Calculated properties

Within r2SCAN, BeGa2O4 [No. 62] is found to have a formation energy per atom of -2.33 eV atom⁻¹.
Within r2SCAN+U, SrNiO3 (strontium nickelate) [No. 165] is found to have a formation energy per atom of -1.87 eV atom⁻¹.
Within r2SCAN, GaAl3P4 [Pmn21] is found to have a formation energy per atom of -0.68 eV atom⁻¹.
In experiments on WO2 (P21/c), the formation enthalpy is -134 kcal/mol. WO2 (tungsten(IV) oxide) [No. 33] was studied in r2SCAN+U, where its formation energy per atom equals -1.91 eV atom⁻¹.